Simulation summary

crystal, space group, theory, remark, net magnetic moment μ [μ_B/atom], measured
In5 P3 Te3, Pmm2, r2SCAN meta-GGA, -, 0.00, -
Ca2RuGe2, C2/m, r2SCAN+rVV10, -, 0.00, -
Y6In3O2, I4/mmm, r2SCAN meta-GGA, -, 0.00, -
Ba2 Nb2 O7, Cmcm, r2SCANh, -, 0.00, -
Ca1 Mg4 Zn1, Pmma, r2SCAN meta-GGA, -, 0.00, -
Ca3 Y1 Zn4, Amm2, r2SCAN meta-GGA, -, 0.00, -
Ca3 Ni2 Sn7, Cmmm, r2SCAN+rVV10, -, 0.00, -
AgZnInSe3, Cm, r2SCAN+rVV10, -, 0.00, -
Li2 Ni1 O4 Ti1, P2/m, r2SCAN+U, -, 0.00, -
zinc-blende gallium phosphide, F-43m, HSE06 hybrid DFT, -, 0.00, -
Lu2 O7 V2, C2/m, r2SCAN meta-GGA, the magnetic order is undecided, 0.18, "Lu2 O7 V2 (pyrochlore, Fd-3m): saturation moment per atom = 0.169 μB (4.2 K)"
B2 Ge1 O6 Sr1, R-3, HSE06 hybrid DFT, -, 0.00, -
Br2 Pd1 Te1, P-1, HSE06+D3, -, 0.00, -
Al1 Tb3, Pm-3m, r2SCAN meta-GGA, 4f moments left out; the magnetic order is undecided, 0.18, -
Mg6 O8 V1, Fm-3m, r2SCAN+U, the magnetic order is undecided, 0.07, -
Y8InS4, I4/m, r2SCAN meta-GGA, -, 0.00, -